First-principles data

Compound	Symmetry	Theory	Mean atomic volume [Å³/atom]
InBN$_{2}$	P-4m2	DFT-PBEsol	9.9
ordered Hg$_{0.5}$Zn$_{0.5}$S	I-42d	r²SCAN50	22.2